Computed values

compound	symmetry	system	functional	result
TiMoRuPt	Ama2, no. 40	-	rev-vdW-DF2	DOS near EF (about ±0.2 eV) 0.992 states/eV per atom
ordered Sn0.5Ge0.5Pb3	P3m1, no. 156	-	WC	DOS near EF (about ±0.2 eV) 0.321 states/eV per atom
IrPdO2	R-3m	-	vdW-DF3-opt1	DOS near EF (about ±0.2 eV) 0.280 states/eV per atom; mean Fermi speed 3.298 10⁵ m/s
Al4NAs2Bi	I-4, no. 82	-	LDA	DOS near EF (about ±0.2 eV) 0.120 states/eV per atom; G_VRH 42.74 GPa; Young's modulus (Voigt–Reuss–Hill average) 109.4 GPa; second-order elastic constant C11 123.6 GPa; second-order elastic constant C12 61.90 GPa; second-order elastic constant C13 64.73 GPa
PdCu4Sn	F-43m	-	r²SCAN	DOS near EF (about ±0.2 eV) 0.474 states/eV per atom
Zr4AuInN2	P-6m2, no. 187	-	LDA	DOS near EF (about ±0.2 eV) 0.539 states/eV per atom
InAl2BSb4	R3m, no. 160	-	BLYP	DOS near EF (about ±0.2 eV) 0.065 states/eV per atom
PdAgO2	Pmmm, no. 47	-1% biaxial strain in the (001) plane	BEEF-vdW	DOS near EF (about ±0.2 eV) 0.507 states/eV per atom; mean Fermi speed 2.946 10⁵ m/s; energy relative to the unstrained structure 1.364 meV per atom; mean in-plane normal stress in the tension-positive convention -1.318 GPa